Compound	Functional	Remark	Decimal logarithm of the compensation charge density in cm⁻³
WS2 containing 10^20.35 Ta atoms/cm³, grown at 700 °C and anion richness 0.6 (0 = anion-poor, 1 = anion-rich)	r²SCAN	an upper limit	12